## Hf2Pd2Te7Cl in C2/m, close pair
r2SCAN+rVV10 results
shortest distance between the two Cl atoms: 3.386 Å